Computed values

DFT-r2SCAN run on amorphous form of InGaZnO4, Zn atom (bonded to 4 O; 3.52 Å from the defect) at an O vacancy holding one H (charge -1; as H on metal; the missing O was bonded to 3 In and 1 Zn; nearest metals Zn at 1.7 Å, In at 2.0 Å, In at 2.3 Å, In at 2.3 Å and Zn at 3.0 Å) (remark: such values missed their lab check; a learned potential made the glass; it may ionize in a larger cell; metals trap two of the electrons, and in HSE06 such forms are almost never as stable as charge +1) finished: electric quadrupole interaction constant C_Q(⁶⁷Zn) = 48.1 MHz, electric-field-gradient (EFG) asymmetry η = 0.11